crystal & space group & case & functional & remark & result & measured \\
\hline
orthorhombic Ag$_2$NbO$_3$ & Pma2 & - & r²SCAN+rVV10 & - & calculated density 6.81 g/cm³; energy relative to competing phases 53 meV per atom; cohesive energy E$_c$ 5.32 eV/atom; density of states at the Fermi energy 0.05 per eV per atom & - \\
Ca2RuO5 & P21/c & - & r²SCAN+rVV10 & - & highest magnetic moment on any atom 0.88 μ_B; spontaneous magnetization 0.00 T; min(E$_{non}$-FM) − E$_{FM}$ -8 meV per magnetic atom & - \\
monoclinic Ni$_2$CuSi$_2$ & C2/c & - & r2SCAN & - & calculated density 6.61 g/cm³; energy relative to competing phases 20 meV per atom; cohesive energy E$_c$ 4.87 eV/atom; density of states at the Fermi energy 0.36 per eV per atom & - \\
trigonal BaTa$_3$Zn$_5$ & P$\bar{3}$m1 & - & r2SCAN & - & volume per atom 20.8 Å³/atom & - \\
Re2Tc5Os2Ge & Amm2 & - & r2SCAN & with spin-orbit coupling & energy relative to competing phases 32 meV per atom & - \\
orthorhombic GeBN$_2$Cl & Pca2$_1$ & - & r²SCAN+rVV10 & - & calculated minimum direct band gap 4.68 eV & - \\
tetragonal Mn$_4$Ni$_3$Cu$_9$ & P4/mmm & - & r2SCAN & - & E$_{form}$ -0.07 eV/atom & - \\
orthorhombic BaAgZnO$_3$ & Cmc2$_1$ & - & r2SCAN & - & E$_{form}$ -1.59 eV/atom & - \\
orthorhombic ZrMoBC & Cmcm & - & r2SCAN & - & net magnetic moment μ 0.00 μB per atom & - \\
SiO2 & C2/m & - & r2SCAN & - & E$_{form}$ -2.78 eV/atom & SiO2 (α-quartz, P3121): formation enthalpy -911 kJ/mol (298 K) \\
Li3Fe2(PO4)3 & P21/c & - & r²SCAN+U & - & highest magnetic moment on any atom 3.99 μ_B; spontaneous magnetization 0.00 T; min(E$_{non}$-FM) − E$_{FM}$ -14 meV per magnetic atom & - \\
orthorhombic Cu$_2$ZnO$_2$ & Pca2$_1$ & - & r2SCAN & - & volume per atom 12.1 Å³/atom & - \\
trigonal Ca$_2$VO$_3$ & P$\bar{3}$m1 & - & r²SCAN+U & - & volume per atom 12.3 Å³/atom & - \\
tetragonal MgSe & I$\bar{4}$ & NM calculation & r2SCAN & - & E$_{form}$ -1.27 eV/atom & MgSe (NaCl type (B1), Fm-3m): formation enthalpy -272 kJ/mol (298 K) \\
orthorhombic SbTeBr & Pnma & - & r²SCAN+rVV10 & - & calculated density 5.56 g/cm³; energy relative to competing phases 10 meV per atom; cohesive energy E$_c$ 2.64 eV/atom & - \\
BiCu3SnS4 & P1 & - & r²SCAN+rVV10 & - & E$_{form}$ -0.36 eV/atom & - \\
triclinic Mg$_4$HfTa$_3$O$_{10}$ & P$\bar{1}$ & NM calculation & r2SCAN & - & calculated density 7.81 g/cm³; cohesive energy E$_c$ 6.50 eV/atom & - \\
Ni3CuGe3Si & Pm & - & PBEsol & - & E$_{form}$ -0.29 eV/atom & - \\
rhombohedral WP$_2$Se$_7$ & R$\bar{3}$m & - & r²SCAN+rVV10 & - & net magnetic moment μ 0.00 μB per atom & - \\
trigonal LiMnTiO$_4$ & P3$_1$21 & - & r²SCAN+U & - & E$_{form}$ -2.63 eV/atom & - \\
triclinic Lu$_2$SnO$_4$ & P$\bar{1}$ & - & r²SCAN+rVV10 & - & net magnetic moment μ 0.00 μB per atom & - \\
monoclinic LiNi$_2$O(PO$_4$) & Cc & - & r²SCAN+U & - & bulk modulus B 144 GPa & - \\
triclinic HfSnWSe$_6$ & P1 & - & r²SCAN+rVV10 & - & volume per atom 26.7 Å³/atom & - \\
cubic TiFeCoGe & F$\bar{4}$3m & - & r2SCAN & - & bulk modulus B 183 GPa & - \\